[MACE-MPA-0 (machine-learned potential)] yttrium scandium indium nitride Y₂ScInN₄ in R3m, no. 160: enthalpy of formation = -1.25 eV/atom
[PET-OMAD-S (machine-learned potential)] ordered Ga₀.₅Al₀.₅N in Cm, no. 8: enthalpy of formation = -1.05 eV/atom